GW (G0W0@r²SCAN) predicts that Hf2SnO6 (space group No. 60) (start: r²SCAN) has a calculated band gap E_g of 6.11 eV.

r²SCAN gives ThGa2 (space group No. 141) a calculated band gap E_g of 0.00 eV. As measured, it has a band gap of 0 eV (Cc type, tetragonal, a metal, no gap).